First-principles data

Task: estimate the r²SCAN+rVV10 result for Se-doped wurtzite ZnO (8.33% anion substitution) (Zn48O44Se4 cell at its equilibrium lattice parameters).
Answer: mean Bader charge of Zn 1.25 e, mean Bader charge of O -1.28 e and mean Bader charge of Se -0.90 e

Task: estimate the rev-vdW-DF2 result for the CH3C(CH3)O/Ni(111) adsorption system.
Answer: zero-point energy change on adsorption 0.01 eV, net Bader charge on the adsorbate -0.45 e, work function change on adsorption (one adsorbate per 0.85 nm²) -0.77 eV and highest harmonic wavenumber of the adsorbate 3023 cm-1